DFT results

Fe3 Ni2 Pt1 Rh2 (Cm, monoclinic)
functional: PBEsol+DMFT
largest persistent d-electron local moment in the paramagnet: 2.561 μB
max. instantaneous d moment: 2.798 μB

Co8 Ta1 Ti1 W2 (P3m1, trigonal)
functional: PBEsol+DMFT
largest persistent d-electron local moment in the paramagnet: 0.281 μB
max. instantaneous d moment: 1.614 μB
quasiparticle mass renormalisation: 1.355

Au1 Cu1 Ni6 (P2/m, monoclinic)
functional: PBEsol+DMFT
largest persistent d-electron local moment in the paramagnet: 0.388 μB
max. instantaneous d moment: 1.031 μB
quasiparticle mass renormalisation: 2.522

In1 Ni3 S2 Sn1 (R-3m, rhombohedral), -1.5% (0001) biaxial strain
functional: PBEsol+DMFT
largest persistent d-electron local moment in the paramagnet: 0.056 μB
max. instantaneous d moment: 0.981 μB
quasiparticle mass renormalisation: 1.206

Mn1 Pt7 Si2 (I4/mmm, tetragonal), -1% [001] uniaxial strain
functional: PBEsol+DMFT
largest persistent d-electron local moment in the paramagnet: 4.044 μB
max. instantaneous d moment: 4.137 μB

Ni2 Pd1 (P-3m1, trigonal)
functional: PBEsol+DMFT
largest persistent d-electron local moment in the paramagnet: 0.489 μB
max. instantaneous d moment: 1.051 μB
quasiparticle mass renormalisation: 2.776

Ba1 Ca1 Mn1 O4 (I4mm, tetragonal), lattice fixed to that of BaSrMnO4
functional: PBEsol+DMFT
largest persistent d-electron local moment in the paramagnet: 2.948 μB
max. instantaneous d moment: 3.155 μB

MnP-type MoAs
functional: PBEsol+DMFT
largest persistent d-electron local moment in the paramagnet: 0.139 μB
max. instantaneous d moment: 1.760 μB
quasiparticle mass renormalisation: 1.143

Fe4 Nb1 V1 (F-43m, cubic), lattice fixed to that of VReFe4
functional: PBEsol+DMFT
largest persistent d-electron local moment in the paramagnet: 0.723 μB
max. instantaneous d moment: 2.027 μB
quasiparticle mass renormalisation: 1.903

Co2 Mn1 Sn1 (I4/mmm, tetragonal)
functional: PBEsol+DMFT
remark: not the ground state
largest persistent d-electron local moment in the paramagnet: 3.335 μB
max. instantaneous d moment: 3.526 μB

Bi2 Co1 La4 (P21/m, monoclinic)
functional: PBEsol+DMFT
largest persistent d-electron local moment in the paramagnet: 0.057 μB
max. instantaneous d moment: 1.400 μB
quasiparticle mass renormalisation: 1.033

As1 Ga1 Ni2 O6 (R3, rhombohedral)
functional: PBEsol+DMFT
largest persistent d-electron local moment in the paramagnet: 1.876 μB
max. instantaneous d moment: 1.912 μB